Q: What does r²SCAN+rVV10 give for a Si atom (in C3H9Si; bonded to 3 C, and to O of the surface) of reacted SiMe3(NHSiMe3) (split into C3H9Si (on O) and C3H10NSi (on Zr)) on bare monoclinic-phase ZrO$_{2}$ (-111) substrate (coverage 0.75 per nm²) (remark: other products may be lower)?
A: The shortest Si–C bond is 1.86 Å, the longest Si–C bond length is 1.88 Å, the d(Si–O_surf) is 1.66 Å and the z − z(top heavy atom of the adsorbate-free surface) is 1.8 Å.

Task: estimate the r²SCAN+rVV10 result for a surface Si atom (bonded to 3 C, and to O of the adsorbate; level with the adsorbate-free surface's top heavy atom) beside reacted atomic O (turned into OH (with H from the slab, on Si)) on 4H-SiC(0001), with one H on each top Si atom (coverage 1.02 per nm²) (remark: other products may be lower).
Answer: shortest Si–C bond 1.87 Å, longest Si–C bond length 1.88 Å and substrate–adsorbate bond distance d(Si–O) 1.64 Å

Q: What does r²SCAN+rVV10 give for a Si atom (bonded to 3 C and N) of intact adsorbed SiMe3(NMe2) on bare Si(100), with buckled dimers (p(2×2)) (coverage 0.85 per nm²)?
A: The shortest Si–C bond is 1.86 Å, the longest Si–C bond length is 1.87 Å, the r(Si-N) is 1.86 Å and the z − z(top heavy atom of the adsorbate-free surface) is 2.6 Å.

Task: estimate the r²SCAN+rVV10 result for a Si atom (in C3H9Si; bonded to 3 C, and to O of the surface) of the adsorbed product of the step SiMe3(NMe2) → SiMe3* + NMe2* on bare anatase-phase TiO$_{2}$ (101) substrate (coverage 0.86 per nm²) (remark: the product may have lower forms).
Answer: shortest Si–C bond 1.86 Å, longest Si–C bond length 1.88 Å, d(Si–O_surf) 1.68 Å and z − z(top heavy atom of the adsorbate-free surface) 1.7 Å